DFT results

MgHgSnGeO6 (R3) by PW91 -> calculated band gap E_g 1.4 eV